Computed values

| Compound | System | Theory | Remark | Result |
|---|---|---|---|---|
| otherwise H-covered 4H-SiC(0001) with bilayer steps | reaction SiHCl(g) → SiHCl* (addition to dangling bonds; the Si atom bridges the two sites) at two neighbouring atoms of a step's edge (bare C and bare C), 2.62 nm² cell | r²SCAN+rVV10 | one of the step's bonds has already formed | ZPE correction to the adsorption energy of the unreacted adsorbed state 0.14 eV |
| SiH(NMe2)3 adsorbed on Ge(100)-(2×1), with one H on each dimer atom | intact molecule, surface coverage 0.78 nm^-2 | HSE06-D3//r²SCAN+rVV10 | not checked against measurements | E_ad (negative values indicate attraction to the surface) -0.77 eV |